RbLa₂Ti₂TaO₁₀ (space group P4mm, No. 99); r2SCAN; formation energy: -3.37 eV atom⁻¹
NaLi₂La₇Fe₂O₁₆ (space group Cm, No. 8); HSE06; calculated bandgap energy: 3.26 eV
Al₄TiO₈ (space group C2/m, No. 12); r2SCAN; highest principal lattice thermal conductivity (LTC) at room temperature from an r2SCAN phonon BTE calculation: 30.79 W/m-K
Ag₂ZnGeS₄ (space group Pc, No. 7), temperature: 600, bands: hse06, carriers: electrons, doping: 19; phonons at Γ and the response to a field (r2SCAN); ε_static as supplied to AMSET: 9.0; effective polar optical phonon energy: 32 meV
CoTi₆N₄ (space group Cmcm, No. 63); r2SCAN+rVV10; K_0: 241 GPa
Er₃B₅O₁₂ (space group Pmna, No. 53); r2SCAN (remark: 4f moments left out); total magnetic moment per atom: 0.00 Bohr magnetons per atom
YFe4P12 (space group Im-3); r2SCAN; highest Γ-point phonon frequency without LO–TO splitting: 419 1/cm; lowest optic-mode frequency ω_opt,min: 101 1/cm; in-phase vibration frequency of Y and its periodic replicas: 112.2 1/cm
Sr4Cu3Mn2O4Se4 (space group Ibam); PBEsol+DMFT at 600 K; relative change in ρ at one-tenth of the assumed scattering rate: 29 %; electronic contribution to the thermal conductivity of the paramagnetic phase at 600 K (DMFT): 1.0 W/m-K